First-principles data

* Cr$_2$O$_8$PaZn [F222]: r2SCAN + SOC spin magnetisation 0.23 T
* AtNpO [P4/nmm]: r2SCAN+rVV10 m* of holes parallel to the (001) plane 6.8 mₑ